Crystal; Symmetry; Case; Functional; Remark; Result; lab value
YScAlN3; #156; -; r2SCAN; -; static relative permittivity 39; -
PbGe7; #25; +3% shear, axes [100] and [010]; LAK; -; calculated band gap 0.0 eV; -
Na2Pt; #194; biaxial ε_∥ = +1.5%, (10-10) plane; MACE-MPA-0 (machine-learned potential); -; "energy difference ΔE with respect to the unstrained lattice 0.762 meV atom⁻¹; average in-plane stress (σ_xx + σ_yy)/2 (tensile > 0) 0.388 GPa"; -
Ga3NO3; #176; +2.4% (10-10) biaxial strain, out-of-plane dimension fixed; PBEsol; -; "energy difference ΔE with respect to the unstrained lattice 13.76 meV atom⁻¹; average in-plane stress (σ_xx + σ_yy)/2 (tensile > 0) 7.035 GPa"; -
ordered W0.5Mo0.5S1.5Se0.5; #156; -; rVV10; -; "a-axis lattice constant 3.248 Å; c lattice constant 25.27 Å; density 6.545 g/cm3; mean NN distance 2.462 Å"; -
NiFe; C2/m; -; PBE; -; minimum nearest-neighbour distance for Ni 2.466 Å; -
Pb2SSe; -; sheet; PBEsol; doubtful; electron affinity 3.1 eV; -
GeSn4C; #156; -; PBE+SOC; -; electronic density of states near the Fermi level (within about 0.2 eV) 0.317 states/eV per atom; -
ilmenite-type NiTiO3; -; biaxial ε_∥ = -2.4%, (0001) plane; rigid-ion Morse (force field); -; "energy difference ΔE with respect to the unstrained lattice 16.39 meV atom⁻¹; average in-plane stress (σ_xx + σ_yy)/2 (tensile > 0) -10.86 GPa"; -
TiGeO4; #216; lattice fixed to that of SiGeO4; LAK; doubtful; directional harmonic mean hole mass ⟨1/m_h*⟩⁻¹ 2.325 m_e; -
Mg4TeO7; #216; -; HSE06@PBE; -; calculated direct band gap 2.446 eV; -
8H-SiC; #186; biaxial ε_∥ = -1.5%, (10-10) plane; PBEsol; -; "c lattice constant 19.85 Å; density 3.296 g/cm3; mean NN distance 1.868 Å; shortest Si nearest-neighbour distance 1.866 Å; distance from silicon to the furthest atom in its first coordination sphere 1.882 Å; strain along the (10-10) plane normal 0.552 %"; "unstrained SiC (8H1 (ccch stacking), P63mc): a = 3.079, c = 20.147 Å; unstrained SiC (moissanite (hexagonal), P63mc): density = 3.2 g/cm³"
YScAl2N4; #47; -; MACE-MPA-0 (machine-learned potential); -; lowest Γ-point phonon frequency excluding acoustic modes (imaginary reported as negative) -283.9 1/cm; -
Sn2RuTaO6; #225; -; r2SCAN; doubtful: it includes the strain energy of another functional's geometry; E_f -1.7 eV per atom; -
Pd2Te2SeS; P3m1; P3m1 order with 38% unlike pairs; PBE; doubtful: it includes the strain energy of another functional's geometry; E_f -0.2 eV per atom; -
Ga2NAs; #156; +2.4% (0001) biaxial strain, out-of-plane dimension fixed; PBEsol; -; "mean NN distance 2.113 Å; shortest N nearest-neighbour distance 1.956 Å; distance from nitrogen to the furthest atom in its first coordination sphere 2.171 Å"; -
Ba2ZrGeO6; #38; lattice fixed to that of Pb2ZrGeO6; LDA; -; calculated direct band gap 2.888 eV; -
Na2PdCrF7; #74; -; r2SCAN; -; calculated gap between occupied and unoccupied bands at the sampled k-points (may overestimate the band gap, reported as 0 below 0.1 eV) 0.00 eV; -
ordered Zr0.5Ti0.5O2; #14; -; MACE-MPA-0+D3(BJ) (machine-learned potential); -; E_f -3.3 eV per atom; ZrTiO4 (Pbcn): formation enthalpy = -2024.1 kJ/mol (298 K)
rock-salt HfN; #225; under an applied pressure of 10 GPa; revPBE; -; calculated band gap 0.0 eV; HfN (Fm-3m) at ambient pressure: band gap = 0 eV (a metal, no gap)
GeSi13; #160; -; PET-OMat-S (machine-learned potential); without LO-TO splitting; highest-frequency Γ mode without LO–TO splitting 502 1/cm; -
Ruddlesden-Popper Sr2ZrO4; #139; biaxial ε_∥ = -4.5%, (001) plane; BLYP; -; "energy difference ΔE with respect to the unstrained lattice 54.07 meV atom⁻¹; average in-plane stress (σ_xx + σ_yy)/2 (tensile > 0) -13.12 GPa"; -
Al2PBr; #187; -; rev-vdW-DF2; -; cell volume per atom 26 Å³ per atom; -
Pt4Se7Te; Cm; -2.4% biaxial strain in the (001) plane; rev-vdW-DF2; -; "electronic density of states near the Fermi level (within about 0.4 eV) 0.316 states/eV per atom; energy difference ΔE with respect to the unstrained lattice 8.607 meV atom⁻¹; average in-plane stress (σ_xx + σ_yy)/2 (tensile > 0) -2.766 GPa"; -